Calculated properties

Calculations on orthorhombic MgGeN2 in Pna21 (element: Mg) with an NMR calculation (GIPAW in PBEsol) yield a largest magnetic shielding span of magnesium-25 of 25.2 ppm.